compound	symmetry	case	method	remark	site-exchange energy for two neighboring atoms [eV]
cubic Al3TiN4 (aluminum titanium nitride)	Pm-3m, cubic	Al/Ti site exchange, charge: 0	r²SCAN	-	-1.20
benitoite (BaO9Si3Ti)	-	Si/Ti site exchange, charge: 0	r²SCAN	-	1.42
tetragonal ordered ZnTe0.5Se0.5	P-4m2, tetragonal	Te/Zn site exchange, charge: 0	r²SCAN+rVV10	ends as another defect, in which an exchanged atom lies far from the site that it was given	4.55
mcbirneyite (Cu3O8V2)	-	Cu/V site exchange, charge: 0	r²SCAN	-	2.70
L12 TaRh3	Pm-3m	Rh and Ta on each other's sites, charge: 0	r²SCAN	-	3.14
monoclinic CrP2 (chromium phosphide)	C2/m, monoclinic	Cr/P site exchange, charge: 0	r²SCAN	-	4.54
pyrochlore Lu2O7Sn2	-	Lu/Sn site exchange, charge: 0	r²SCAN	-	2.65
tetragonal Ag2BeSiTe4	I-4, tetragonal	Be/Si site exchange, charge: 0	r²SCAN+rVV10	-	0.82
cation-ordered rock-salt Li3NbO4	-	Li/Nb site exchange, charge: 0	r²SCAN	-	2.24
1T-HfS2	P-3m1, trigonal	Hf/S site exchange, charge: 0	r²SCAN+rVV10	ends as another defect, in which an exchanged atom lies far from the site that it was given	10.07
monoclinic CuAu2F8 (copper gold fluoride)	P21/c, monoclinic	Au/Cu site exchange, charge: 0	r²SCAN	-	1.40
monoclinic Ni2V2O7 (nickel vanadium oxide)	P21/c, monoclinic	Ni/V site exchange, charge: 0	r²SCAN+U	-	2.78